Calculated properties

crystal & symmetry & case & observed & method & remark & result \\
\hline
SnPbSeTe & P4/nmm & under biaxial strain of -0.75% in the (001) plane & - & DFT (LDA) & - & reflectance (589 nm) 65.57 %; n at 193 nm 1.280; 193 nm extinction coefficient 1.730 \\
SnSi5C2 & Pmm2 & +1.8% shear strain between [010] and [100] & - & DFT-r2SCAN & - & reflectance (589 nm) 57.19 %; n at 589 nm 3.630; 589 nm extinction coefficient 3.533; n at 193 nm 1.038; 193 nm extinction coefficient 2.613 \\
In$_{4}$S$_{2}$Se$_{3}$Te & Pm & pressurized to 4.5 GPa & - & r²SCAN+rVV10 & - & reflectance (589 nm) 31.98 %; n at 589 nm 3.528; 589 nm extinction coefficient 0.495; n at 193 nm 1.909; 193 nm extinction coefficient 2.183 \\
In$_{2}$Al$_{3}$N$_{3}$P$_{2}$ & R3m & with the lattice vectors of Ga$_{2}$Al$_{3}$N$_{3}$P$_{2}$ & - & DFT-PBEsol & - & reflectance (589 nm) 19.19 %; n at 589 nm 2.526; 589 nm extinction coefficient 0.265; n at 193 nm 2.021; 193 nm extinction coefficient 2.151 \\
TiRuIr$_{2}$Si$_{5}$ & P3m1 & with the lattice vectors of TiRuNi$_{2}$Si$_{5}$ & - & DFT-PBEsol & - & reflectance (589 nm) 46.96 %; n at 589 nm 2.458; 589 nm extinction coefficient 2.565; n at 193 nm 2.442; 193 nm extinction coefficient 2.170 \\
Cu3AgIn5 & I-4m2 & - & - & SCAN+rVV10 & - & reflectance (589 nm) 71.21 %; n at 589 nm 1.953; 589 nm extinction coefficient 4.291; n at 193 nm 0.665; 193 nm extinction coefficient 1.721 \\
TaMoN & P4/nmm & +2% uniaxial strain along [001] & - & rSCAN & - & reflectance (589 nm) 51.41 %; n at 589 nm 3.628; 589 nm extinction coefficient 2.906; n at 193 nm 1.488; 193 nm extinction coefficient 2.649 \\
Ru$_{2}$PO$_{5}$ & I4$_{1}$/amd & with the lattice vectors of Fe$_{2}$PO$_{5}$ & - & DFT-r2SCAN & doubtful & reflectance (589 nm) 22.40 %; n at 589 nm 2.640 \\
InNbS$_{3}$ & P2$_{1}$/m & - & - & r²SCAN+D3(BJ) & - & reflectance (589 nm) 41.32 %; n at 589 nm 3.697; 589 nm extinction coefficient 1.771; n at 193 nm 1.474; 193 nm extinction coefficient 2.317 \\
TiNbAl6 & Cmme & at 6 GPa & - & DFT-PBEsol & - & reflectance (589 nm) 51.02 %; n at 589 nm 4.400; 589 nm extinction coefficient 2.602; n at 193 nm 1.135; 193 nm extinction coefficient 3.248 \\
Pd3Sb4 & C2/m & at 7.5 GPa & - & SCAN+rVV10 & - & reflectance (589 nm) 63.27 %; n at 589 nm 2.661; 589 nm extinction coefficient 3.946; n at 193 nm 1.389; 193 nm extinction coefficient 2.244 \\
Cu3Sn2Sb & P4/mmm & - & - & DFT-PBEsol & - & reflectance (589 nm) 79.05 %; 589 nm extinction coefficient 5.238; n at 193 nm 0.626; 193 nm extinction coefficient 2.255 \\
PtCo3Al4 & P4/mmm & - & - & MVS & - & reflectance (589 nm) 48.73 %; n at 589 nm 2.367; 589 nm extinction coefficient 2.670; n at 193 nm 2.369; 193 nm extinction coefficient 2.105 \\
Ti$_{2}$Pt$_{6}$B & Fm$\bar{3}$m & - & - & DFT-r2SCAN & - & reflectance (589 nm) 59.37 %; n at 589 nm 4.347; 589 nm extinction coefficient 3.769; n at 193 nm 1.507; 193 nm extinction coefficient 1.878 \\
In$_{4}$Al$_{2}$NAs$_{5}$ & P3m1 & pressurized to 3 GPa & - & DFT-r2SCAN & - & reflectance (589 nm) 29.58 %; n at 589 nm 3.349; 589 nm extinction coefficient 0.330; n at 193 nm 1.477; 193 nm extinction coefficient 2.514 \\
MgPdAu$_{6}$ & I4/mmm & under biaxial strain of -0.8% in the (001) plane & - & DFT-PBEsol & - & reflectance (589 nm) 61.11 %; n at 589 nm 1.848; 589 nm extinction coefficient 3.301; n at 193 nm 1.486; 193 nm extinction coefficient 1.532 \\
CdHfF6 & P4/mmm & -0.75% biaxial strain in the (001) plane & - & DFT-r2SCAN & doubtful: differences from other cells or methods may come from unequal k-meshes, smearings or other settings & reflectance (589 nm) 2.608 %; n at 589 nm 1.385; 589 nm extinction coefficient 0.002 \\
In$_{3}$B$_{3}$PSb$_{5}$ & Pmm2 & - & - & DFT-r2SCAN & - & reflectance (589 nm) 69.37 %; n at 589 nm 3.505; 589 nm extinction coefficient 5.047; 193 nm extinction coefficient 2.368 \\
rhombohedral graphite (carbon) & - & - & C (phase not stated): refractive index = 2.42 (at 589 nm, coordination 4) & MN12-L & - & reflectance (589 nm) 27.22 %; n at 589 nm 2.542; 589 nm extinction coefficient 1.194; n at 193 nm 0.819; 193 nm extinction coefficient 0.753 \\
CuNi$_{2}$AuIn$_{2}$ & Cmmm & - & - & DFT-r2SCAN & - & reflectance (589 nm) 58.23 %; n at 589 nm 2.385; 589 nm extinction coefficient 3.373; n at 193 nm 1.068; 193 nm extinction coefficient 1.836 \\
SbRuO3 & Pm-3m & - & - & DFT-r2SCAN & doubtful & reflectance (589 nm) 55.80 %; n at 589 nm 1.770; 589 nm extinction coefficient 2.889 \\
Cu$_{4}$Ge & P4/nbm & - & - & DFT-r2SCAN & - & reflectance (589 nm) 72.69 %; n at 589 nm 2.453; 589 nm extinction coefficient 4.899; n at 193 nm 0.898; 193 nm extinction coefficient 2.075 \\
NiPt$_{3}$Si$_{8}$ & Pm$\bar{3}$m & under biaxial strain of +1.2% in the (110) plane & - & DFT-r2SCAN & - & reflectance (589 nm) 39.50 %; 193 nm extinction coefficient 2.103 \\
pyrochlore bismuth iridate & - & under biaxial strain of +0.75% in the (111) plane & - & DFT-r2SCAN & - & reflectance (589 nm) 11.36 %; n at 589 nm 1.948; 589 nm extinction coefficient 0.317; n at 193 nm 1.695; 193 nm extinction coefficient 1.870 \\
FeNiMn$_{2}$O$_{6}$ & R3 & - & - & DFT-r2SCAN & not the ground state & reflectance (589 nm) 32.58 %; n at 589 nm 3.376; 589 nm extinction coefficient 0.939; n at 193 nm 1.789; 193 nm extinction coefficient 1.499 \\
Rb2AgLuF6 & Fm-3m & - & - & DFT-PBEsol & - & reflectance (589 nm) 5.145 %; n at 589 nm 1.587; 589 nm extinction coefficient 0.000; n at 193 nm 1.734; 193 nm extinction coefficient 0.226 \\
CrB-type niobium monoboride & - & under biaxial strain of +1% in the (010) plane & - & DFT-PBEsol & - & reflectance (589 nm) 52.92 %; n at 589 nm 3.212; 589 nm extinction coefficient 3.090; n at 193 nm 2.006; 193 nm extinction coefficient 2.479 \\
Hf$_{2}$Pd$_{3}$Si$_{4}$ & P$\bar{3}$m1 & - & - & DFT-r2SCAN & - & reflectance (589 nm) 49.62 %; n at 589 nm 3.756; 589 nm extinction coefficient 2.684; n at 193 nm 1.946; 193 nm extinction coefficient 1.979 \\
NiPt & Amm2 & -0.5% uniaxial strain along [001] & - & DFT-PBEsol & - & reflectance (589 nm) 69.90 %; n at 589 nm 2.460; 589 nm extinction coefficient 4.552; n at 193 nm 1.414; 193 nm extinction coefficient 1.577 \\
HfZrLiCuSn4 & Pmm2 & - & - & optB86b-vdW & - & reflectance (589 nm) 54.65 %; n at 589 nm 3.665; 589 nm extinction coefficient 3.251; n at 193 nm 0.905; 193 nm extinction coefficient 2.586 \\
W$_{3}$MoMn$_{8}$ & P3m1 & - & - & OFR2 & - & reflectance (589 nm) 63.28 %; n at 589 nm 3.135; 589 nm extinction coefficient 4.129; n at 193 nm 1.006; 193 nm extinction coefficient 2.735 \\
TiAl$_{3}$N$_{4}$ & Pm$\bar{3}$m & with the lattice vectors of Al$_{3}$InN$_{4}$ & - & DFT-PBEsol & - & reflectance (589 nm) 12.32 %; n at 589 nm 1.991; 589 nm extinction coefficient 0.370; n at 193 nm 2.811; 193 nm extinction coefficient 1.374 \\